First-principles data

| Formula | Symmetry | System | Theory | Remark | Result |
|---|---|---|---|---|---|
| Al3In3P4As2 | Cm | +1.6% biaxial strain parallel to (010) | PBEsol | - | directionally averaged hole effective mass (harmonic mean) 0.223 m₀; strain energy 5.148 meV atom⁻¹; average in-plane stress (tensile positive) 2.185 GPa |
| Mn2Zr | Fd-3m | lattice fixed to that of ZrZn2 | LDA (VWN) | - | DOS within ~0.2 eV of E_F 1.293 states/eV per atom; spin polarisation of the electronic states near the Fermi level 51.16 %; largest atomic spin magnetic moment 1.221 Bohr magnetons |
| MnSe2 | Pa-3 | (001)-plane biaxial strain: +3%, cell clamped out of plane | PBEsol | not the ground state | avg. NN distance r_NN 2.420 Å; shortest center-to-vertex distance in the Se coordination polyhedron 2.420 Å; longest Se–X distance (X = first-shell neighbor) 2.616 Å |
| Rb3TaNb2O9 | Cm | - | PBEsol | - | effective mass of electrons 0.70 m₀ |
| ordered ZnSn0.5Ge0.5O3 | R3 | - | rigid-ion Morse (force field) | without LO-TO splitting | highest Γ-point phonon frequency 842 cm⁻¹ |
| ordered Sn0.5Ge0.5O | P4/nmm | +4.5% biaxial strain parallel to (001) | HSE06@PBE | - | calculated bandgap 1.95 eV |
| ZrTe2 | P-3m1 | - | r2SCAN+D3(BJ) | - | average volume per atom 30.8 Å^3/atom |
| ordered In0.5Ga0.5N | P-4m2 | -1% biaxial strain parallel to (001) | PBE | - | average volume per atom 13.7 Å^3/atom |